Compound; System; Theory; Distance between the cobalt solute and its closest iridium neighbor [Å]; Bader charge of the cobalt solute [e]; Hirshfeld magnetic moment of the cobalt solute [μ_B]; Cobalt solute atomic volume from Voronoi analysis [Å3]
cobalt at the Σ9 (221)[1-10] symmetric tilt grain boundary in fcc iridium; most stable solute configuration, Γ = 1/0.89 atoms/nm²; r2SCAN meta-GGA; 2.64; 0.65; 2.04; 14.0